Computed values

Formula	Symmetry	Case	Theory	Remark	Overall reaction energy per atom removed [eV]
periodic bulk crystal of MnCl2	R-3m	etch reaction MnCl2(s) + 2 CF3COOH(g) → Mn(CF3COO)2(g) + 2 HCl(g)	RPBE//r2SCAN+rVV10	only r2SCAN+rVV10 has a lab check's verdict	1.44
LaF3(0001)	-	reaction La* + 3 F* + PEt3(g) → La vacancy + LaF3(PEt3)(g) at a top La atom (originally bonded to 9 F), 1.33 nm² cell	HSE06-D3(BJ)//r2SCAN+rVV10	not checked against measurements	4.81
six-coordinate site of α-AlF3(01-12)	-	reaction Al* + 3 F* + 3 SiH4(g) → Al vacancy + AlH3(g) + 3 SiH3F(g) at a top Al atom (originally bonded to 6 F), A = 1.92 nm² per surface cell	r2SCAN+rVV10	this method missed its lab check on which materials etch	7.63
(111) surface of β-PbF2	-	reaction Pb* + 2 F* + SiCl4(g) → Pb vacancy + PbFCl(g) + SiFCl3(g) at a top Pb atom (originally bonded to 7 F), A = 1.35 nm² per surface cell	r2SCAN+rVV10	this method missed its lab check on which materials etch; may include a rearrangement of the surface; the vacancy's form may be peculiar to r2SCAN+rVV10	1.91
periodic bulk crystal of CdF2	Fm-3m	etch reaction CdF2(s) + 2 HNMe2(g) → Cd(NMe2)2(g) + 2 HF(g)	rev-vdW-DF2//r2SCAN+rVV10	only r2SCAN+rVV10 has a lab check's verdict	3.72
InF3(01-12)	-	reaction In* + 3 F* + 2 Htfac(g) → In vacancy + InF(tfac)2(g) + 2 HF(g) (tfac = trifluoroacetylacetonate) at a top In atom (originally bonded to 6 F), A = 1.17 nm² per surface cell	r2SCAN+rVV10	this method missed its lab check on which materials etch	3.76
SnF4(001)	-	reaction Sn* + 4 F* + 4 HI(g) → Sn vacancy + SnI4(g) + 4 HF(g) at a top Sn atom (originally bonded to 6 F), A = 1.65 nm² per surface cell	HSE06-D3(BJ)//r2SCAN+rVV10	r2SCAN+rVV10 missed its lab check on which materials etch	0.91
(-111) surface of β-ZrF4	-	reaction Zr* + 4 F* + 4 H2(g) → Zr vacancy + ZrH4(g) + 4 HF(g) at a top Zr atom (originally bonded to 6 F), A = 1.80 nm² per surface cell	ωB97M-V//r2SCAN+rVV10	r2SCAN+rVV10 missed its lab check on which materials etch	11.92
periodic bulk crystal of CaO	Fm-3m	etch reaction CaO(s) + 2 HCl(g) + CO(g) → CaCl2(CO)(g) + H2O(g)	HSE06-D3(BJ)//r2SCAN+rVV10	only r2SCAN+rVV10 has a lab check's verdict	0.66
MgCl2(10-14)	-	reaction Mg* + 2 Cl* + 2 Htfac(g) → Mg vacancy + Mg(tfac)2(g) + 2 HCl(g) (tfac = trifluoroacetylacetonate) at a top Mg atom (originally bonded to 5 Cl), A = 1.56 nm² per surface cell	HSE06-D3(BJ)//r2SCAN+rVV10	r2SCAN+rVV10 missed its lab check on which materials etch	2.27
fluorinated rutile SnO2(110), with 9.3 F per nm²	-	reaction Sn* + 4 F* + 3 HCOOH(g) → Sn vacancy + SnF(HCOO)3(g) + 3 HF(g) at a top Sn atom (originally bonded to 5 O and 1 F), 1.29 nm² cell	HSE06-D3(BJ)//r2SCAN+rVV10	r2SCAN+rVV10 missed its lab check on which materials etch; sensitive to the slab's thickness	5.32
fluorinated m-ZrO2(-111) with 18.0 F/nm²	-	reaction Zr* + 4 F* + 4 HCOOH(g) → Zr vacancy + Zr(HCOO)4(g) + 4 HF(g) at a top Zr atom (originally bonded to 6 F; already out on the surface, 6.4 Å from its lattice site), after surface restructuring, in a cell of 1.33 nm²	ωB97M-V//r2SCAN+rVV10	r2SCAN+rVV10 missed its lab check on which materials etch; the last uptake includes an O atom's return to its site; the surface has many rebuilt forms, and lower ones may exist; the surface is metastable, as it has a lower form	3.22
fluorinated anatase TiO2(101) with an F coverage of 10.3 nm⁻²	-	reaction Ti* + 4 F* + 3 H(Me2amd)(g) → Ti vacancy + TiF(Me2amd)3(g) + 3 HF(g) (Me2amd = N,N'-dimethylacetamidinate) at a top Ti atom (originally bonded to 4 O and 2 F), A = 1.16 nm² per surface cell	r2SCAN+rVV10	this method missed its lab check on which materials etch	5.41
GaF3(01-12) at its fivefold site	-	reaction Ga* + 3 F* + 2 Hdmae(g) → Ga vacancy + GaF(dmae)2(g) + 2 HF(g) (dmae = 2-dimethylaminoethoxide) at a top Ga atom (originally bonded to 5 F), 2.01 nm² cell	HSE06-D3(BJ)//r2SCAN+rVV10	r2SCAN+rVV10 missed its lab check on which materials etch	2.95
NiCl2(10-14) carrying one additional NiCl2 formula unit	-	reaction Ni* + 2 Cl* + 2 H2(g) → NiH2(g) + 2 HCl(g) at the added Ni atom (originally bonded to 4 Cl), A = 1.44 nm² per surface cell	ωB97M-V//r2SCAN+rVV10	r2SCAN+rVV10 missed its lab check on which materials etch; another spin state is close in energy	4.31
δ-ZnCl2(100) surface	-	reaction Zn* + 2 Cl* + H2O(g) → Zn vacancy + ZnCl(OH)(g) + HCl(g) at a top Zn atom (originally bonded to 4 Cl), A = 1.82 nm² per surface cell	RPBE//r2SCAN+rVV10	r2SCAN+rVV10 missed its lab check on which materials etch	2.09